{"compound": "a free-standing (001) film of 4 cation layers cut from tetragonal (P42/nmc) Hf0.5Zr0.5O2", "system": "indexed on a 3.6 × 3.6 × 5.2 Å cell, Hf and Zr in alternate planes, with 2 H2O taken up on each face per 26 Å² cell", "method": "r²SCAN+rVV10", "remark": "not checked against measurements; it may have no barrier to the lower form; sensitive to the arrangement of H; only metastable", "mean bond length of oxygen with 2 cation neighbours on the face of lower vacuum level E_vac [Å]": 2.05, "average Bader charge of 2-fold cation-coordinated oxygen at the lower-vacuum-level surface [e]": -1.28, "mean bond length of oxygen with 4 cation neighbours on the face of lower vacuum level E_vac [Å]": 2.21, "average Bader charge of 4-fold cation-coordinated oxygen at the lower-vacuum-level surface [e]": -1.33, "avg. bond length of OH bound to 2 cations (lower-E_vac face) [Å]": 2.25, "average Bader charge of OH bonded to 2 cations on the surface with the lower vacuum level [e]": -0.70}
{"compound": "Pca2_1 ZrO2 (101) slab in vacuum (8 cation layers)", "system": "polar axis: c, positive face: 1 × (O → N) per cell, negative face: 1 × (O → F) per cell, cell area: 37 Å²", "method": "r²SCAN+rVV10", "remark": "not checked against measurements", "⟨M–O⟩ bond length of 2-coordinated O at the positive polar (P⁺) termination [Å]": 2.00, "average Bader charge of 2-fold coordinated O on the positive polar surface [e]": -1.25, "⟨M–O⟩ bond length of 3-coordinated O at the positive polar (P⁺) termination [Å]": 2.14, "average Bader charge of 3-fold coordinated O on the positive polar surface [e]": -1.32}
{"compound": "Pca2_1 HfO2 (001) slab in vacuum (6 cation layers)", "system": "polar axis c, in-plane lattice relaxed, with areas as cut, with 1 × (OH⁻ added on the positive face and H⁺ added on the negative face) per 26 Å² cell", "method": "r²SCAN+rVV10", "remark": "not checked against measurements", "⟨M–O⟩ bond length of 2-coordinated O at the positive polar (P⁺) termination [Å]": 1.99, "average Bader charge of 2-fold coordinated O on the positive polar surface [e]": -1.29, "⟨M–O⟩ bond length of 4-coordinated O at the positive polar (P⁺) termination [Å]": 2.20, "average Bader charge of 4-fold coordinated O on the positive polar surface [e]": -1.36, "average bond length of OH coordinated to 2 cations on the positively polarized surface [Å]": 2.22, "avg. Bader partial charge of OH (bound to 2 cations, positive polar surface) [e]": -0.70}